DFT results

Ba_i in CDO (SiCOH), CH3/Si = 2/3, defect charge +2, ensemble average over cells / r²SCAN (remark: the glass is a bond-switching model; a saddle is unconfirmed) / Bader charge on the barium (Ba) atom at the migration transition state 1.74 e / total magnetic moment at the transition state of migration 0 Bohr magnetons / nearest-neighbor distance of Ba at the transition state of migration 2.62 angstrom / E_strain(TS) of the amorphous host, migration 1.26 eV
additional Ba atom in F-doped silica glass (SiOF) with 7% F, defect charge +2, ensemble average over cells / r²SCAN (remark: the glass is a bond-switching model) / Bader net charge qB of Ba at the initial site of the migration path 1.79 e / N↑ − N↓ in the initial state of migration 0 Bohr magnetons / minimum Ba–neighbour separation at the beginning of the migration path 2.71 angstrom / host strain energy at the start of the migration path 0.96 eV